CaCo2SiPb (space group I4mm); MACE-MPA-0 (machine-learned potential); E_form -0.2 eV/atom
InAu2Sb (space group Pm); LDA (remark: doubtful: it includes the strain energy of another functional's geometry); E_form -0.1 eV/atom
SrRu2BGe2 (space group P4/mmm); PET-OMAD-S (machine-learned potential); E_form -0.5 eV/atom
RbP3 (space group I4/mcm); PET-OMat-S+D3(BJ) (machine-learned potential); E_form 0.2 eV/atom
SrAg2Se2 (space group P-3m1); HSE06; E_form -1.0 eV/atom
Mg2YRu2 (space group I4/mmm); HSE06; E_form 0.0 eV/atom
Mg4ZnSn (space group P4/mmm); r2SCAN; E_form -0.1 eV/atom
CsSnH (space group P21/m); vdW-DF-C09; E_form -0.4 eV/atom